DFT results

With DFT (PBEsol), we obtain for As3Ga5In3N5 in Pm a mean first-shell distance ⟨R⟩ for the In site of 2.262 Å.
Calculations on Br3Cs2I2In3 in C2/m with HSE06 hybrid DFT yield a mean first-shell distance ⟨R⟩ for the In site of 3.398 Å.